At the DFT-r2SCAN level, monoclinic CaH2O12P4 (P21/c, no. 14) shows a hydrostatic pressure coefficient of the energy gap of 87.4 meV/GPa, a computed hydrostatic deformation potential of the gap (dE_g/dlnV) of -2.88 eV, a computed V(∂E_g^dir/∂V) of -3.03 eV and a bulk modulus of elasticity of 33.0 GPa.
At the r²SCAN+rVV10 level, tetragonal AgBa2Sb4Zn3 (P-4m2, no. 115) shows an absorptive part of the interband relative permittivity at 3 eV of 19 and an absorptive part of the interband relative permittivity at 5 eV of 6.5.
At the DFT-r2SCAN level, monoclinic B4CuO10Sc2 (P21/c, no. 14) shows a stiffness matrix element C11 of 354 GPa, a stiffness matrix element C12 of 107 GPa, a stiffness matrix element C13 of 97.2 GPa, a stiffness matrix element C22 of 353 GPa, a stiffness matrix element C23 of 129 GPa and a stiffness matrix element C33 of 465 GPa.
At the r²SCAN + SOC level, LiSr2InB4O10 (P21/c) shows a hole-band spin splitting of 0.00 meV, a spin-splitting parameter α of the valence band of 0.00 eV Å, a conduction-band spin splitting of 0.00 meV and a conduction band spin splitting parameter α_c of 0.00 eV Å.